Simulation summary

We ran MACE-MPA-0 (machine-learned potential) on CsKPdH2 in I4mm and found that its Voigt–Reuss–Hill shear modulus is 4.67 GPa, its Hill-averaged Young's modulus is 12.62 GPa, its elastic stiffness c11 is 26.59 GPa, its elastic stiffness c12 is 14.52 GPa, its elastic stiffness c13 is 7.28 GPa and its elastic stiffness c33 is 20.21 GPa. When zirconium at the tantalum position in HfTaN in P4/nmm, tetragonal (sublattice concentration 1/8) is calculated with hybrid DFT (HSE06), the near-Fermi-level density of states (DOS, window half-width ≈ 0.4 eV) is 0.347 states/eV per atom. When the (11-20) surface of 2H-YCuO2 in P63/mmc (5.3 Å film) is calculated with r²SCAN+D3(BJ) (remark: doubtful: it includes the strain energy of another functional's geometry), the surface formation energy is 1.4 J/m². We ran HSEsol on the (010) surface of CaLaCuTe3 in P21/m (8.6 Å film) and found that its electron affinity (EA) is 3.2 eV. We ran DFT (r2SCAN) on a film, in (110) orientation, of Ir4Rh4Ni (film thickness ~11 Å, plane indexed on the ordered lattice, Zn replacing the outermost Ir atoms) and found that its work function φ is 4.9 eV. When tin at the indium position (8-fold site) in ordered In0.5Al0.5As in Amm2, orthorhombic (sublattice concentration 1/12) is calculated with MACE-MPA-0 (machine-learned potential), the substitutional energy is -0.4 eV. When the (11-20) surface of In2Al2AsSb3 in P3m1 (4.4 Å film) is calculated with hybrid DFT (HSE06), the calculated bandgap is 2.2 eV. We ran hybrid DFT (HSE06) on Sc4Ta2B3C in P1 and found that its near-Fermi-level density of states (DOS, window half-width ≈ 0.4 eV) is 0.445 states/eV per atom and its ΔE_mix vs. C2/c Sc2TaC2 and C2/c Sc2TaB2 is -2.567 meV per atom. When the neutral vanadium vacancy in VSnS4 in P21/c, monoclinic (supercell size: 24 atoms) is calculated with HISS, the total magnetic moment per cell is 2.874 μB and the largest local spin magnetic moment μ_spin is 2.155 μB. We ran hybrid DFT (HSE06) on an ordered Mg1.5Zn1.5La(11-20) slab in R3m, rhombohedral (12.5 Å slab) (remark: doubtful: it includes the strain energy of another functional's geometry) and found that its surface formation energy is 0.9 J/m². We ran DFT (r2SCAN) on Y4N3 in I4/mmm and found that its average volume per atom is 17 Å³/atom. When Y2Sc3SiTe5 in C2/m is calculated with rev-vdW-DF2 (remark: doubtful: it includes the strain energy of another functional's geometry), the ΔE_mix vs. C2/m Sc5SiTe5 and C2/m Y5SiTe5 is 25.92 meV per atom.